Crystal & System & Method & Remark & Result \\
\hline
CH3 adsorbed on Rh(211) precovered with 1.7 (Cp) per nm² & 1.78 nm² cell & optB88-vdW//rev-vdW-DF2 & the same calculation in rev-vdW-DF2 missed its lab check on clean surfaces; the search may have missed a lower arrangement of the layer & ΔE_ads (negative for stable adsorption) -2.31 eV \\
Si2Cl6* on CO-precovered Ni-terminated δ-Ni2Si(100) (cell axes ordered b < a < c, 3.8 CO per nm²) & slab area 1.05 × 10⁻¹⁴ cm² per cell & optB88-vdW//rev-vdW-DF2 & the same calculation in rev-vdW-DF2 missed its lab check on clean surfaces & ΔE_ads (negative for stable adsorption) -0.90 eV \\
SiMe3F adsorbed on bare monoclinic HfO2(-111) & non-dissociative adsorption, θ = 0.76 nm⁻² & HSE06-D3//r2SCAN+rVV10 & not checked against measurements; at best metastable, as a reacted form is lower in r2SCAN+rVV10 & binding energy to the surface (negative if bound) -1.16 eV \\
MoO2Br2 adsorbed on Si-terminated tetragonal MoSi2(112) precovered with 7.3 H per nm² & 1.24 nm² cell & rev-vdW-DF2 & this method missed its lab check on clean surfaces; the surface itself rearranges; the layer rearranges into a higher form than its reference, and a lower one may exist & ΔE_ads (negative for stable adsorption) -2.90 eV \\
MoO2Cl2 on fluorinated r-GeO2(110) with terminal and bridging F densities of 5.6 and 5.6 nm⁻² & non-dissociative adsorption, θ = 0.93 nm⁻² & ωB97M-V//r2SCAN+rVV10 & not checked against measurements; depends on the slab's thickness; at best metastable, as a reacted form is lower in r2SCAN+rVV10 & binding energy to the surface (negative if bound) -0.51 eV \\
adsorbed Ru(CO)4 on Al-terminated RuAl(100) carrying 13.0 pre-adsorbed H per nm² & slab area 1.07 × 10⁻¹⁴ cm² per cell & r2SCAN+rVV10//rev-vdW-DF2 & the same calculation in rev-vdW-DF2 missed its lab check on clean surfaces; the layer rearranges into a higher form than its reference, and a lower one may exist; it may split as it lands & ΔE_ads (negative for stable adsorption) -3.24 eV; ΔE_ads relative to the clean surface (positive = weaker adsorption) -0.10 eV \\
SiMe3(NMe2) adsorbed on β-Si3N4(10-10) with 4.5 NH2 and 4.5 NH per nm² & non-dissociative adsorption, θ = 0.76 nm⁻² & r2SCAN+rVV10 & not checked against measurements & binding energy to the surface (negative if bound) -0.70 eV \\
MeCp-precovered Ru(0001) (1.9 ligands/nm²) with adsorbed CH3 & slab area 1.59 × 10⁻¹⁴ cm² per cell & r2SCAN+rVV10//rev-vdW-DF2 & the same calculation in rev-vdW-DF2 missed its lab check on clean surfaces & ΔE_ads (negative for stable adsorption) -2.26 eV \\
aniline adsorbed on hydroxylated monoclinic ZrO2(001), with 7.5 bridging OH per nm² & non-dissociative adsorption, θ = 0.93 nm⁻² & rev-vdW-DF2//r2SCAN+rVV10 & not checked against measurements & binding energy to the surface (negative if bound) -1.06 eV \\
SiH3Cl on Si-terminated tetragonal WSi2(112) with 12.1 preadsorbed F atoms per nm² & slab area 1.24 × 10⁻¹⁴ cm² per cell & r2SCAN+rVV10//rev-vdW-DF2 & the same calculation in rev-vdW-DF2 missed its lab check on clean surfaces; the surface itself rearranges; an adsorbed state may be short-lived; the layer has a lower arrangement that the search missed; the search may have missed a lower arrangement of the layer; may include a further rebuilding of the surface & ΔE_ads (negative for stable adsorption) -0.36 eV; ΔE_ads relative to the clean surface (positive = weaker adsorption) -0.02 eV \\
CF2(ads) on clean Cu(110) & non-dissociative adsorption, θ = 0.93 nm⁻² & vdW-DF2 & the same calculation in r2SCAN+rVV10 missed its lab check & binding energy to the surface (negative if bound) -1.38 eV \\
MoCl5 adsorbed on a free monolayer of h-BN & coverage 0.74 per nm², intact & ωB97M-V//r2SCAN+rVV10 & not checked against measurements & binding energy to the surface (negative if bound) -0.62 eV \\